compound; case; theory; remark; result
bare ruthenium(0001); "reaction Hf(NMe2)4 → Hf(NMe2)3* + NMe2* (Hf(NMe2)4 = tetrakis(dimethylamido)hafnium) at a full inhibitor layer of butyltrihydroxysilane (bound by Si(nBu)(OH)3 → SiC4H11O3* + ½ H2; 5.1 per nm²), 1.57 nm² supercell"; rev-vdW-DF2//r²SCAN+rVV10; "not checked against measurements; a surface atom is drawn up, over an unknown barrier; from a constrained structure, not a true saddle; includes a rearrangement of the surface; its electronic state is in doubt; the inhibitors move aside, over an unknown barrier"; "transition-state energy (relative to the separated reactants) 6.42 eV; activation barrier (from the adsorbed state) 6.99 eV; shift of the transition-state energy by the inhibitor (inhibited less uninhibited surface, each at its best site) 8.98 eV"
clean (100)-oriented TiN surface; "reaction Ru(EtCp)(NC4H4) → C11H12NRu* + H* (by C-H scission, on the surface's metal atoms; Ru(EtCp)(NC4H4) = (ethylcyclopentadienyl)(pyrrolyl)ruthenium) at a full inhibitor layer of bis(dimethylamino)dimethylsilane (bound by SiMe2(NMe2)2 → SiC4H12N* + C2H6N*; 1.1 per nm²), less one molecule per cell,, 1.78 nm² supercell, gas pressure 10 Pa"; transition-state theory on r²SCAN+rVV10; "not checked against measurements; its electronic state is in doubt; with estimated vibrations"; log10 of the reverse rate constant in s⁻¹ (250 °C) -3.0